At the r2SCAN+rVV10//rev-vdW-DF2 level, the reaction Ru(acac)3(g) + 9/2 N2H4(g) → Ru(s) + 9 HCN(g) + 6 CO(g) + 15 H2(g) (acac: acetylacetonate) (remark: this method missed its lab check, putting depositions too far uphill) shows a reaction energy from total electronic energies of 22.55 eV, a Gibbs reaction energy at 200 °C, all gases at 1 bar each of 1.73 eV, a Gibbs reaction energy at 300 °C, all gases at 1 bar each of -1.72 eV and a Gibbs reaction energy at 400 °C, all gases at 1 bar each of -5.20 eV. At the RPBE on rescaled rev-vdW-DF2 geometries level, the Si-terminated PtSi(011) slab with Sb substituted at one Si site 1.9 Å below the surface (indexed with b < a < c) (remark: the same calculation in rev-vdW-DF2 missed its lab check on pure metals; run without spin, though it may be magnetic; metastable, as the impurity lies lower away from the site) shows an E_subst for Sb replacing Si, with μ(Sb) = E(SbH3, gas) − (3/2)E(H2, gas) and μ(Si) = E(solid Si) per atom of 0.35 eV and an energy of the impurity at this site relative to the same kind of site 5.1 Å deep (negative means more stable here) of -0.18 eV. At the transition-state theory on PBE0-D3(BJ) level, the gas-phase reaction VEt4 + H2O → VEt3(OH) + C2H6 (remark: not checked against measurements; the barrier from the reactants' complex may be much higher) shows a common logarithm of the pseudo-unimolecular rate constant in s⁻¹ at 200 °C with the co-reactant at 100 Pa of -1.8, a common logarithm of the pseudo-unimolecular rate constant in s⁻¹ at 300 °C with the co-reactant at 100 Pa of -1.1 and a common logarithm of the pseudo-unimolecular rate constant in s⁻¹ at 400 °C with the co-reactant at 100 Pa of -0.6. At the rev-vdW-DF2//r2SCAN+rVV10 level, the etch step *MoF4 + *F → MoF5(g) (the Mo is an adatom, and takes F from the terrace) on Mo(110) with 3.6 F per nm² on its terrace (1.12 nm² cell) (remark: not checked against measurements; its electronic state is in doubt) shows a surface reaction energy before product desorption of 0.75 eV. At the PBEsol level, perovskite GdScO3 ((001) film at +3% biaxial strain, space group Cc, pseudocubic axes a ≤ b) (remark: the same calculation in PBEsol on the r2SCAN+rVV10 structure missed its lab check) shows an a-axis high-frequency permittivity ε∞ of 4.70, an ε^∞_bb of 4.70 and an ε∞ along c of 4.68. At the HSE06-D3//r2SCAN+rVV10 level, CF3COOH on the bare p(2×2)-reconstructed Ge(100) surface with buckled dimers (adsorbed without dissociation, 0.78/nm²) (remark: the same calculation in r2SCAN+rVV10 missed its lab check) shows a binding energy to the surface (negative if bound) of -0.83 eV. According to r2SCAN+rVV10, Hf0.5Zr0.5O2 with the monoclinic P21/c structure, Ba acceptors on 3.12% of the cation sublattice, O-site vacancies (1.56%) providing charge compensation (relaxed lattice parameters and positions (zero stress), one Zr16Hf15BaO63 SQS, no configurational averaging) (remark: not checked against measurements) has an energy relative to the polar orthorhombic Pca2_1 phase of -23.2 meV per formula unit. According to r2SCAN + Boltzmann transport with a constant relaxation time, Ti2P [P-62m] (relaxed using the r2SCAN functional) (remark: this method missed its lab check on Hall coefficients for a constant mean free path) has an ordinary RH at 295 K (H ∥ a, low-field limit, negative if electron-like) of -1.57 ×10⁻¹⁰ m³/C, a low-field ordinary Hall coefficient RH at 295 K for B ∥ c of -2.31 ×10⁻¹⁰ m³/C and an ordinary Hall effect (OHE) coefficient averaged over orientations at 295 K (weak field, negative for electrons) of -1.82 ×10⁻¹⁰ m³/C. At the rev-vdW-DF2//r2SCAN+rVV10 level, the reaction O-SiHCl2* + NH3 → O-SiHCl(NH2)* + HCl (co-reactant's ligand exchange; following O-H* + SiHCl3 → O-SiHCl2* + HCl; the grafted Si is bonded to one O of the surface) on α-cristobalite SiO2(101) with 4.9 single silanols per nm² (1.63 nm² cell) (remark: r2SCAN+rVV10 missed its lab check on barriers) shows an Ea from the adsorbed state of 0.43 eV, an apparent activation energy (TS relative to the separated reactants) of -0.21 eV, a reverse barrier (from the adsorbed state) of 0.32 eV and a maximum uphill energy along the full pathway through desorption, from any state to any later one of 0.81 eV. According to HSE06-D3(BJ)//r2SCAN+rVV10, the etch step (*Si)2(*SiH)Si(CH3) + HF(g) → (*Si)2SiF(CH3) + *SiH2 (HF breaking the Si-Si dimer bond) on silicon (100) surface in the 2×1 reconstruction with one hydrogen atom at each end of every dimer (supercell cross-section 1.18 nm²) (remark: its k-points omit Γ, so the gap may be too wide) has a calculated electronic gap of the starting thin slab model, counting surface states of 2.11 eV, a position of the slab's highest filled level prior to reaction, with the vacuum level set to zero of -5.35 eV, an E_LUMO (slab, before reaction, vs. vacuum) of -3.24 eV, a calculated HOMO–LUMO gap of the thin slab at the transition state, including surface states of 2.15 eV and a calculated electronic gap of the thin slab model with surface-bound products, counting surface states of 2.16 eV. According to HSE06-D3//r2SCAN+rVV10, MoF6 on the hydroxylated (0001) surface of hexagonal La2O3 carrying 10.0 OH groups per nm² (adsorbed without dissociation, 0.83/nm²) (remark: not checked against measurements; one of several forms of this termination; the surface is metastable, as it has a lower form; a bond of the surface opens) has a binding energy to the surface (negative if bound) of -3.62 eV. According to r2SCAN with HSE06 band edges, Sb on Ga's site in GaAl7N8 [Cm] (an ordered alloy) (remark: an unsure finite-size correction; a charge may not be stable; such peaks were too low in GaN) has a free-to-bound emission peak (radiative hole capture, initial q = +1) of 2.13 eV.